Simulation summary

cubic TaFeNiAl [F-43m] was studied in PET-OMat-S (machine-learned potential), where its enthalpy of formation equals -0.38 eV/atom.
Fe2Ni3Ag [P4/mmm] was studied in PET-OMat-S (machine-learned potential) (remark: without LO-TO splitting), where its highest Γ-point phonon frequency equals 272 cm⁻¹.